Crystal & Symmetry & Theory & Result \\
\hline
Ba2AgGaSe5 & Cmc21, No. 36 & r2SCAN+rVV10 shifted to the HSE06 gap & index of refraction along a at a wavelength of 589 nm 2.61; index of refraction for b-polarized light (589 nm) 2.71; n_c(589 nm) 3.39 \\
PdPtCuSb & F-43m, No. 216 & DFT-r2SCAN & density of states at the Fermi energy including spin-orbit interaction 0.43 per eV per atom \\